DFT results

- monoclinic ZrO2 (P21/c), Cu on Zr's site, charge 0, spin 1/2, about C1 symmetry, nucleus: Zr with 7 O at 2.04 to 2.27 Å, 4.74 Å from the atom with the most spin: DD-PBE0 on HSE06 geometries (remark: hardly checked against measurements for such a metal; the isotropic part is numerically unsure by about 3 MHz; the isotropic part lacks core polarization) ⁹¹Zr isotropic hyperfine coupling constant -2.84 MHz
- ZrSiO4 (I41/amd), vacancy of Zr, charge +1, spin 1/2, about C1 symmetry, nucleus: Zr with 8 O at 2.00 to 2.38 Å, 2.38 Å from the atom with the most spin: DD-PBE0 on HSE06 geometries (remark: the state is in doubt; the isotropic part is numerically unsure by about 3 MHz; the isotropic part lacks core polarization) ⁹¹Zr isotropic hyperfine coupling constant 7.14 MHz
- ordered Hf₀.₅Zr₀.₅O₂ (Pc), H interstitial adjacent to F replacing O (Hᵢ–F_O), polar orthorhombic phase, Hf and Zr in alternate (001) planes, charge -1, spin 1/2, on the O site with 1 Hf and 2 Zr at a mean 2.11 Å, about C1 symmetry, nucleus: Zr with 1 H at 2.04 Å, 6 O at 2.06 to 2.55 Å and 1 F at 2.50 Å, 3.51 Å from the atom with the most spin: r²SCAN on HSE06 geometries (remark: hardly checked against measurements for such a metal; this charge is never the stable one; much of the isotropic part may be the PAW potential's error; the isotropic part is numerically unsure by about 3 MHz; the orbital term is left out, and may be large; the isotropic part lacks core polarization; in a test radical the isotropic part was over 25% off the all-electron value) ⁹¹Zr isotropic hyperfine coupling constant 15.9 MHz
- alpha-quartz SiO2 (P3221), Zr on Si's site next to interstitial O, charge +2, spin 1, about C1 symmetry, nucleus: Zr with 5 O at 1.89 to 2.36 Å, part of the defect, 3.45 Å from the atom with the most spin: hybrid DFT (HSE06) (remark: the isotropic part is numerically unsure by about 3 MHz; the isotropic part lacks core polarization) ⁹¹Zr isotropic hyperfine coupling constant 0.40 MHz